compound, system, theory, remark, harmonic wavenumber (intensity-weighted mean) [cm-1]
α-cristobalite SiO2(101) with 4.9 NH2 per nm², "band of the symmetric N-H stretch of NH2 bonded to Si (2 modes per cell) at the reacting site after the step N-H* + HfCl4 → N-HfCl3* + HCl, 1.6 nm² cell", HSE06-D3(BJ), such values missed their lab check in r2SCAN+rVV10; one of several forms of this termination; the product may have lower forms, 3526